* polar Pca2₁ ZrO2 containing La on 6.25% of cation sites together with compensating O-site vacancies on 1.56% of O sites, (111) film at +1% biaxial strain, one quasi-random Zr30La2O63 cell: r²SCAN+rVV10 mean Born charge of lanthanum 4.30 e, mean Born charge of zirconium 5.35 e, mean Born charge of oxygen -2.68 e
* tetragonal (P42/nmc) ZrO2 with La on 12.5% of the cation sites and compensating vacancies on 3.12% of the O sites, with the dopants filling adjacent cation planes in turn, normal to the polar phase's c axis, stress-free, Zr28La4O62 cell: r²SCAN+rVV10 (remark: the tetragonal cell is distorted, and is tetragonal only on average) mean Born charge of lanthanum 4.29 e, mean Born charge of zirconium 5.40 e, mean Born charge of oxygen -2.71 e